First-principles data

Q: What does r2SCAN + transition-state theory with a kT/h prefactor give for a silicon dangling bond back-bonded to one oxygen and two germanium atoms near the interface of HfO2/SiO2 on Si0.75Ge0.25(001) biaxially strained to match silicon (0.4 Å into the Si0.75Ge0.25 from interface 4, the lower (001) face of Si0.75Ge0.25 against SiO2, total charge 0, reaction: Si• + HF → Si-F + H) (remark: one path at one site in one model; the released atom ends up bonded, not free; an end point may not be fully relaxed; more than one step, with one saddle converged; not checked against measurements)?
A: The zero-point-corrected log10 of the reverse reaction rate in s⁻¹ at 125 °C is -19.5 and the zero-point-corrected log10 of the reverse reaction rate in s⁻¹ at 400 °C is -6.1.

Task: estimate the HSE06 + transition-state theory with a kT/h prefactor result for •Si≡(Ge,O,Si) dangling bond near the interface of the HfO2/SiO2/Si0.5Ge0.5(001) stack with the Si0.5Ge0.5 strained to Si (0.4 Å into the Si0.5Ge0.5 from interface 4, the lower (001) face of Si0.5Ge0.5 against SiO2, total charge 0, reaction: Si-H + H2O → Si-OH + H2) (remark: one path at one site in one model; the products have a lower arrangement; not checked against measurements).
Answer: zero-point-corrected log10 of the reverse reaction rate in s⁻¹ at 125 °C -4.6 and zero-point-corrected log10 of the reverse reaction rate in s⁻¹ at 400 °C 2.8